First-principles data

| crystal | symmetry | functional | birefringence at 589 nm, if that lies below the direct gap | refractive index at 589 nm, if that lies below the direct gap |
|---|---|---|---|---|
| patronite VS4 | C2/c | r2SCAN+rVV10 with independent particles and HSE06's gap, at 589 nm | 0.366 | 2.72 |
| Hf5Ca2O12 | P-1 | r2SCAN with independent particles and HSE06's gap, at 589 nm | 0.055 | 2.01 |
| GeS2 | P4_2/nmc | r2SCAN+D4 with independent particles and HSE06's gap, at 589 nm | 0.005 | 2.52 |
| NbIrCa2O6 | P2_1/c | r2SCAN with independent particles and HSE06's gap, at 589 nm | 0.079 | 2.59 |
| rhombohedral NbScPb2O6 | R3 | r2SCAN with independent particles and HSE06's gap, at 589 nm | 0.047 | 2.46 |
| NbMg2LaN4 | I-42m | r2SCAN with independent particles and HSE06's gap, at 589 nm | 0.062 | 2.61 |
| Al4Au3Mg4LiO12 | C2/m | r2SCAN with independent particles and HSE06's gap, at 589 nm | 0.484 | 2.39 |
| RbBaTiNbO6 | P4mm | r2SCAN+rVV10 with independent particles and HSE06's gap, at 589 nm | 0.110 | 2.32 |
| NbLuO3 | P2_1 | r2SCAN with independent particles and HSE06's gap, at 589 nm | 1.185 | 2.92 |
| Ba4Zr3TeO12 | Im-3m | r2SCAN with independent particles and HSE06's gap, at 589 nm | 0.000 | 2.25 |
| Lu2Pb2O5 | P-4m2 | r2SCAN with independent particles and HSE06's gap, at 589 nm | 0.005 | 2.28 |
| Tl12GeO16Te4 | I-43m | r2SCAN with independent particles and HSE06's gap, at 589 nm | 0.000 | 2.36 |
| Be4Si11H21 | P-1 | r2SCAN with independent particles and HSE06's gap, at 589 nm | 0.540 | 2.09 |
| MgHgO2 | R-3m | r2SCAN with independent particles and HSE06's gap, at 589 nm | 0.409 | 2.32 |